YSeF in P4/nmm, (100) surface, 11.5 Å film by EV93 => electron affinity 3.1 eV
In3Ga3STe5 in Cm, freestanding sheet, 1 layer by r2SCAN+D3(BJ) (remark: doubtful) => electron affinity 3.9 eV
Ga3NP2 in Imm2, (010) surface, 10.9 Å film by HSE06 hybrid DFT => electron affinity 4.5 eV
GaSiO3(10-10) in P-31m, 8.1 Å film by MS-B86bl => electron affinity 3.8 eV
SnTaO3(1 0 0) in C2, 10.3 Å film by HSE06 hybrid DFT => electron affinity 4.6 eV
InAlPSb(11-20) in P3m1, 4.2 Å film by DFT (PBEsol) => electron affinity 3.8 eV
AgBiSF2(1 0 0) in Cmcm, 7.6 Å film by HSE06 hybrid DFT => electron affinity 3.0 eV
Cr2O3, (010) thin film, about 8 Å thick, with Al for the outermost Cr by r2SCAN meta-GGA => electron affinity 3.7 eV